Simulation summary

We ran GW (G₀W₀@r2SCAN) on AlAsSSe3 (P1) and found that its calculated band gap Eg is 2.5 eV.